DFT results

The reaction Ru(chd)(CO)2* + H2 → RuH(CO)2(chd·H)* (and then RuC8H10O2 leaves to the gas) on amorphous HfO<sub>2</sub> at an OH density of 6.7 per nm² with adsorbed Ru(chd)(CO)<sub>2</sub>*, formed by loss of CO from Ru(chd)(CO)<sub>3</sub> (surface cell area 1.19 nm²) was studied in rev-vdW-DF2//r2SCAN+rVV10 (remark: not checked against measurements; one patch of a glass that a learned potential made), where its reaction energy from the separated reactants to the adsorbed products equals -0.26 eV, its overall reaction energy, separated reactants to separated products equals 0.62 eV and its byproduct desorption energy, E<sub>des</sub> equals 0.88 eV.